Computed values

compound, functional, remark, forward activation energy from the local minimum immediately preceding the transition state [eV], intrinsic reverse barrier from the local minimum adjoining the transition state on the product side [eV]
Ir(100): cyclo[C(CH2CO)CHCHCHCH]* → cyclo[C(CH2C)CHCHCHCH]* + O*, non-spin-polarized r2SCAN+rVV10//rev-vdW-DF2, the same calculation in rev-vdW-DF2 missed its lab check; these minima needn't be the lowest, 0.883, 0.361